First-principles data

crystal & symmetry & system & method & remark & result \\
\hline
RaMgPH & P3m1 & +0.5% biaxial strain in the (0001) plane & r2SCAN & - & V/N 23.0 A^3/atom \\
Ag$_3$PS$_4$ & Pmn2$_1$, no. 31 & biaxial ε$_∥$ = +1%, (001) plane & HSE06 & without LO-TO splitting & highest optical phonon frequency at Γ 546 cm⁻¹ \\
ordered CdS$_{0.6}$Te$_{0.4}$ & R3m, no. 160 & - & HSE06 & - & calculated direct band gap 0.686 eV \\
Mg3ZrAg4 & P4/mmm & - & PBEsol & - & V/N 18.3 A^3/atom \\
Ni$_4$Ag$_4$Ge & I4/mmm, no. 139 & - & r2SCAN & - & ΔH$_f$ 0.26 eV/atom \\
Fr$_2$CsAuF$_6$ & Fm-3m, no. 225 & - & r2SCAN & - & DOS within ~0.2 eV of E$_F$ 0.970 states/eV per atom \\
CaHgO2 & P63/mmc & - & r2SCAN+D3(BJ)-ATM & - & lowest optical-branch frequency at the BZ center (negative for an imaginary mode) 11.67 cm⁻¹; direction-averaged optical dielectric constant 3.947; directionally averaged long-wavelength refractive index 1.987; n$_e$ − n$_o$ 0.280 \\
In2TaNbO8 & P2 & - & HSE06 & - & calculated bandgap energy 5.03 eV \\
VRuP & F-43m & - & PET-MAD-S 1.6 (machine-learned potential) & - & modulus of rigidity (Hill average) 78.50 GPa; Young's modulus (Voigt–Reuss–Hill average) 208.1 GPa; second-order elastic constant C$_{11}$ 271.8 GPa; second-order elastic constant C$_{12}$ 162.1 GPa; second-order elastic constant C$_{44}$ 99.85 GPa; Poisson's ratio from the Hill-averaged bulk and shear moduli 0.325 \\
CuAu-ordered Ga$_{0.5}$Al$_{0.5}$N & P-4m2, no. 115 & pressurized to 6 GPa & WC & - & calculated direct band gap 3.087 eV \\
Ag$_2$LiAsTeSe$_3$ & P1, no. 1 & - & PET-OMAD-S (machine-learned potential) & - & V/N 24.5 A^3/atom \\
ordered K$_{1.5}$Na$_{0.5}$N$_2$Cl & Cm, no. 8 & - & HSEsol & - & V/N 21.3 A^3/atom \\